Simulation summary

Rb2Zr21O6N18 [P-62m] by r2SCAN meta-GGA -> crystal density 6.58 g/cm3, ΔE vs. competing phases 26 meV/atom, crystal binding energy relative to isolated atoms 6.96 eV atom⁻¹, D(E_F) 0.14 per eV per atom
clinopyroxene zinc metasilicate by r2SCAN meta-GGA -> electronic part of the relative permittivity at the r²SCAN level 3.05
WSn11Ti4O32 [Fmm2] by r²SCANh -> formation energy per atom -2.22 eV atom⁻¹
NiCdF6(01-12) slab [R-3] by r²SCAN+rVV10 -> ionization potential (semilocal DFT) 9.91 eV, semilocal electron affinity χ = E_vac − E_C 7.77 eV
VS [Pmmn] by r2SCAN meta-GGA -> formation energy per atom -1.21 eV atom⁻¹ [experiment: VS (phase not stated): formation enthalpy -45 kcal/mol, or -0.976 eV/atom (298 K)]
T′-Pr2CuO4 [I4/mmm], (103) surface by r²SCAN+U+rVV10 (remark: may be polar) -> γ_surf 1.40 J/m²
C (carbon) [Immm], nitrogen on a lattice site by r²SCAN+rVV10, against HSE06's band edges -> deepest defect level measured from the nearest band edge 0.57 eV, dopant donor level below the CBM 0.57 eV
AlInLi2TeSe3 [Pc] by r²SCAN+rVV10 -> shear modulus of elasticity 16 GPa, Young's modulus 41 GPa
GaAgOS [P21/c] by r2SCAN meta-GGA -> formation energy per atom -1.01 eV atom⁻¹
Nb10O23(001) slab [C2/m] by r2SCAN meta-GGA -> work function Φ 2.92 eV
half-Heusler PdScSb by r2SCAN meta-GGA -> shear modulus of elasticity 51 GPa, Young's modulus 131 GPa
Li4Cd2P2Se [P-3m1] by r2SCAN meta-GGA -> cell volume per atom 18.8 Å3/atom
Zn3BaO4 [P3121] by r²SCAN+rVV10 -> crystal density 5.99 g/cm3, ΔE vs. competing phases 32 meV/atom, crystal binding energy relative to isolated atoms 4.27 eV atom⁻¹
RaPd5 [P6/mmm] by r2SCAN meta-GGA -> crystal density 10.59 g/cm3, ΔE vs. competing phases -17 meV/atom, crystal binding energy relative to isolated atoms 3.96 eV atom⁻¹, D(E_F) 0.94 per eV per atom
Pt9Rh3Y4 [Pm-3m], interstitial hydrogen by r2SCAN meta-GGA -> binding energy (BE) of one additional H atom 0.64 eV, V(host + one H atom) − V(host) 1.2 Å³, change in total cell magnetisation on addition of one hydrogen atom 6.68 μB
Li3Pd2 [I4/mmm] by r²SCAN+D4 -> shear modulus of elasticity 25 GPa, Young's modulus 65 GPa
Au2Pt7Mn3 [C2221] by r2SCAN meta-GGA -> formation energy per atom -0.43 eV atom⁻¹
Hf3ScCsTe2S6 [P-3m1] by HSE06 hybrid DFT -> calculated energy gap 1.19 eV
ZnRhP(101) slab [Pnma] by r2SCAN meta-GGA -> work function Φ 4.18 eV
LaNiSi2 [Cmcm], (110) surface, no spin by r2SCAN meta-GGA -> work function Φ 2.74 eV
Y4Cd3F18 [I-43m] by DFT (PBEsol) -> cell volume per atom 12.1 Å3/atom
Sr2ZnIrO6 [I4/m] by HSE06 hybrid DFT -> calculated energy gap 1.73 eV
V6Al4MgLiO16 [R3m] by r2SCAN meta-GGA -> crystal density 4.21 g/cm3, ΔE vs. competing phases 27 meV/atom, crystal binding energy relative to isolated atoms 6.13 eV atom⁻¹, D(E_F) 0.18 per eV per atom
Rb3Ho2I9 [P63/m] by r²SCAN+rVV10 -> crystal density 3.59 g/cm3, ΔE vs. competing phases 42 meV/atom
Al4CuNa2Si2(001) slab [I4/mmm] by r2SCAN meta-GGA -> γ_surf 0.27 J/m²
Ca2C3 [Pa-3] by HSE06 hybrid DFT -> calculated energy gap 2.99 eV
Ta4S9 [R3m] by r²SCAN+rVV10 -> crystal density 5.71 g/cm3, ΔE vs. competing phases 112 meV/atom, crystal binding energy relative to isolated atoms 5.72 eV atom⁻¹, D(E_F) 0.58 per eV per atom
H2BPO5 [P1] by r²SCAN+D4 -> calculated energy gap 7.36 eV
Nd6C5O6 [P-1] by r2SCAN meta-GGA -> cell volume per atom 16.4 Å3/atom
Ga5Pt3 [I4/m] by r2SCAN meta-GGA -> B_0 145 GPa
Cr5S8 [C2/m] by r2SCAN meta-GGA -> B_0 51 GPa
Zr2Ta4InC4Bi [P3m1] by r2SCAN meta-GGA -> crystal density 11.18 g/cm3, crystal binding energy relative to isolated atoms 7.17 eV atom⁻¹, D(E_F) 0.29 per eV per atom